DFT results

Formula & Space group & Theory & E$_{f}$ [eV atom⁻¹] \\
\hline
Ag$_{4}$K$_{2}$Te$_{3}$ & C2/m, #12 & r2SCAN+rVV10 & -0.53 \\